DFT results

At the PBEsol level, Zn2InGa3O8 (R-3m) shows a V/N of 10.9 Å3/atom.
According to r2SCAN+D3(BJ), monoclinic ordered K0.5Rb0.5TlO (Cm, No. 8) (-1.6% biaxial strain in the (010) plane) has a V/N of 23.5 Å3/atom.
According to LDA, orthorhombic ordered Si0.5Ge0.5Cl2 (Pmn2_1, No. 31) has a V/N of 25.6 Å3/atom.
At the r2SCAN level, monoclinic Nb3TaPN3 (Cm, No. 8) shows a V/N of 12.1 Å3/atom.
According to PBEsol, rhombohedral CaBaPBr (R3m, No. 160) has a V/N of 30.9 Å3/atom.
At the PBEsol level, tetragonal InAuRa2O4 (P4/mmm, No. 123) shows a V/N of 18.7 Å3/atom.
According to PET-MAD-S 1.6 (machine-learned potential), tetragonal Mo5Sc (P4/mmm, No. 123) has a V/N of 16.6 Å3/atom.
According to SevenNet-l3i5 (machine-learned potential), trigonal VCdInBr6 (P312, No. 149) has a V/N of 32.9 Å3/atom.